First-principles data

Co3Pd2Ni2 (R3m)
functional: PW91
density of states N(E) averaged over approximately E_F ± 0.2 eV: 1.318 states/eV per atom
degree of spin polarisation around E_F: -73.84 %
highest spin magnetic moment among all atomic sites: 1.811 Bohr magnetons

monoclinic ScIn3Ga2N6 (Cm), in the ScIn3Al2N6 lattice
functional: DFT (PBEsol)
nearest-neighbor distance averaged over all atoms: 2.003 Å
⟨d_NN⟩ (Ga site, 4-fold coordination): 1.974 Å